Simulation summary

triclinic C17H20F2N4O3S (P1)
functional: DFT-HSE06
calculated Eg: 4.22 eV

Li2SrNpCl8 (P2/m)
functional: DFT-HSE06
calculated Eg: 3.40 eV

C14H10FNO2 (P-1)
functional: DFT-HSE06
calculated Eg: 3.25 eV

cubic antiperovskite K3OI
functional: DFT-HSE06
calculated Eg: 2.37 eV

triclinic C15H14N2OSe (P-1)
functional: DFT-HSE06
calculated Eg: 2.57 eV

cubic Fr2RbYbF6 (Fm-3m)
functional: DFT-r2SCAN
calculated Eg: 1.22 eV

LiCuU2O2Se2 (P-4m2)
functional: DFT-HSE06
calculated Eg: 1.38 eV

monoclinic C18H13BrO2S (P21)
functional: DFT-HSE06
calculated Eg: 2.71 eV